Calculated properties

Compound, Symmetry, Functional, Colour CIELAB (L*), Colour CIELAB (a*), Colour CIELAB (b*), Colour CIELAB (C*)
MgRhGa, P-6m2, r2SCAN, 80, -2, 1, 2
Ni6ZnAl5, "Cmmm, orthorhombic", r2SCAN, 67, 6, -2, 7
Mg10Zn3Ga3, "P-62m, hexagonal", r2SCAN, 93, -1, 0.00, 1
RhPtAl2, "P4/mmm, tetragonal", r2SCAN, 74, 6, 9, 11